[r2SCAN] wurtzite AlN in P6₃mc, N-site vacancy adjacent to a substitutional C impurity at the N site, charge +2, atom: N with 5 Al at 1.93 to 2.20 Å, 4.8 Å from the defect: ground-state Bader charge of N = -2.43 e, N Bader charge variation ΔQ with respect to the perfect lattice = -0.03 e
[r2SCAN+rVV10] superlattice of alternating rutile TiO₂ and SiO₂ layers in the (110) orientation, 2 and 2 cation planes in turn, stress-free, space group Pmma, the ideal rutile cell's axes a ≤ b (remark: not checked against measurements): lattice parameter a = 4.410 Å, unit-cell edge length b = 4.410 Å, c lattice parameter = 2.806 Å, volume per f.u. = 27.28 Å3, largest cell-angle deviation Δθ_max from 90° = 0.4 deg
[r2SCAN+rVV10] HfCl₄ on the 2×1 Si(100) surface, each dimer half NH₂- and half H-terminated, with the NH₂ ends all on one side of the row, coverage 0.85 per nm², intact: shortest Hf-N bond length between adsorbate and surface = 2.41 Å, largest Hf-Cl bond length change upon adsorption = 0.119 Å
[ωB97M-V//ωB97X-D3(BJ)] dissociative attachment of a free electron to an isolated TeO molecule to form Te⁻ and O (remark: not checked against measurements): thermodynamic threshold energy at 0 K = 1.66 eV
[r2SCAN] a-In–Ga–Zn–O with cation ratio In:Ga:Zn = 2:3:1, O atom (bonded to 1 In and 2 Ga; 3.18 Å from the defect) at an O vacancy (charge +2; the missing O was bonded to 2 In, 1 Ga and 1 Zn; nearest metals Ga at 1.7 Å, Zn at 2.1 Å, In at 2.4 Å, In at 2.5 Å and In at 3.5 Å) (remark: not checked against measurements; a learned potential made the glass; includes a lasting rearrangement of the glass; without the cell's charged background, about 0.2 eV higher per unit of positive charge; with the core hole its sign may differ): O 1s binding energy shift in the initial-state approximation, relative to the O mean in the pristine film = 0.49 eV, initial-state chemical shift of the O 1s XPS binding energy from the same atom's defect-free value = -0.05 eV
[rev-vdW-DF2 on r2SCAN+rVV10 geometries] Si₂₇C₁₈O₄₅H₅₄ model of organosilicate glass (SiCOH) with a methyl-to-silicon ratio of 2:3, one H2 molecule, at one cell's bottleneck, centred 1.58 Å from the nearest atom of the undisturbed glass, closest contact H to H 2.11 Å (remark: not checked against measurements; the glass is a bond-switching model): energy barrier for permeation from the gas phase to the highest saddle point on the most favourable path through the glass = 0.08 eV, diffusion activation energy ED (maximum along the most favourable pathway through the glass, measured from the most stable site) = 0.20 eV
[LAK] RuLaSi in P4/nmm, r2SCAN structure: specific Sharvin conductance, (001) plane = 0.519 ×10¹⁵ S/m², specific Sharvin conductance, (100) plane = 0.424 ×10¹⁵ S/m², specific Sharvin conductance, (110) plane = 0.435 ×10¹⁵ S/m², specific Sharvin conductance, (101) plane = 0.488 ×10¹⁵ S/m², specific Sharvin conductance, (111) plane = 0.466 ×10¹⁵ S/m²
[r2SCAN+rVV10] originally bare (0001) face of alpha-Al₂O₃ after uptake of 7.3 HF molecules per square nanometer, 1.37 nm² cell (remark: a rebuilt layer, which a real surface needn't reach): avg. Bader partial charge, added H on 1 O = 0.64 e, d(H-O), mean for added H bonded to 1 O = 0.979 Å
[HSE06 (partly with r2SCAN force constants) + T-matrix and Boltzmann transport] GaInZnO₄ in R3m, substitutional P impurity at the O site, ordered model, (3 Ga + 1 Zn)-coordinated O site, charge +1, P relaxed off the site, no free-carrier scattering, 1e20 defects/cm³ (remark: the same calculation in r2SCAN missed its lab check on dopants that give free carriers; the defect's scattering is probably a little low; the real, disordered material conducts heat much less well): ⟨τph-def⁻¹⟩ at 0.5 THz (IFC perturbation only) = 0.047 ns⁻¹, ⟨τph-def⁻¹⟩ at 1 THz (IFC perturbation only) = 0.95 ns⁻¹, ⟨τph-def⁻¹⟩ at 1.5 THz (IFC perturbation only) = 7.7 ns⁻¹, ⟨τph-def⁻¹⟩ at 2 THz (IFC perturbation only) = 57 ns⁻¹, ⟨τph-def⁻¹⟩ at 3 THz (IFC perturbation only) = 76 ns⁻¹, ⟨τph-def⁻¹⟩ at 4 THz (IFC perturbation only) = 120 ns⁻¹
[r2SCAN] Ru in Fm3̄m, Hf solute atom at an Ru lattice site, coherent TB on (111), (remark: not checked against measurements): segregation energy at the site closest to the fault plane (negative = bound) = 0.254 eV, minimum segregation energy among sites near the fault, negative if attractive = -0.093 eV
[transition-state theory on ωB97M-V//r2SCAN+rVV10] amorphous SiO₂ with 4.1 OH/nm², reaction [C2H3O2]* + Mo(CO)6 → [C2H3O2]Mo(CO)5* + CO at a full inhibitor layer of acetic acid (bound by AcOH + OH* → C2H3O2* + H2O; 3.4 per nm²), 1.45 nm² cell, gas at 10 Pa (remark: not checked against measurements; from a constrained structure, not a true saddle; one patch of a glass that a learned potential made; the slab has a lower form; with estimated vibrations): Arrhenius activation energy of the reaction from the adsorbed state at 250 °C = 1.42 eV, common logarithm of the forward reaction rate coefficient (per second, from the adsorbed state) at 250 °C = -1.2, log10 kr (reverse reaction, kr in s⁻¹) at 250 °C = 6.1, log10 of the reactive uptake coefficient at 250 °C = -11.5
[optB88-vdW//rev-vdW-DF2] surface reaction MoI* + H* = Mo* + HI* on the (111) facet of Mo (remark: the same calculation in rev-vdW-DF2 missed its lab check): Ea relative to separately adsorbed reactants = 2.48 eV
[HSE06 on r2SCAN geometries] Mg interstitial in a-MgSiO₃, Fermi level at mid-gap (remark: not checked against measurements; a learned potential made the glass): energetically favored charge state = 2 e
[HSE06 on r2SCAN geometries] amorphous ternary oxide containing indium and zinc in a mole ratio of 1 to 3, O atom (bonded to 1 In and 3 Zn; 3.23 Å from the defect) at interstitial H (charge -1; as H on metal; nearest metals Zn at 1.7 Å, Zn at 1.7 Å, Zn at 2.9 Å, In at 2.9 Å and Zn at 3.1 Å) (remark: such values missed their lab check; a learned potential made the glass; usually not the lowest form at this charge): ¹⁷O NMR quadrupolar coupling parameter C_Q = 4.65 MHz
[r2SCAN ΔSCF] a-In–Ga–Zn–O with cation ratio In:Ga:Zn = 4:1:1, In atom (with a share of the trapped electrons; neighbours O at 2.15, 2.20, 2.26, 2.37 and 2.51 Å; nearest metal Ga at 2.81 Å; 1.71 Å from the defect) at an O vacancy holding one H (charge -1; as H on metal; the missing O was bonded to 3 In and 1 Zn; nearest metals Ga at 1.7 Å, In at 1.7 Å, In at 2.5 Å, In at 2.9 Å and Zn at 3.2 Å) (remark: not checked against measurements; a learned potential made the glass; metals trap two of the electrons, and in HSE06 such forms are almost never as stable as charge +1; without the cell's charged background, about 0.2 eV higher per unit of positive charge): XPS chemical shift ΔEb of the In 3d level relative to its mean in the defect-free film = -0.31 eV
[rev-vdW-DF2] Ni(cyclo[C(CHCH3)CHCHCHCH])(EtCp) adsorbed on Si-terminated NiSi2(111) (remark: this method missed its lab check): ΔEf (vs. Ni(s), CH₄(g), H₂(g)) = 13.53 eV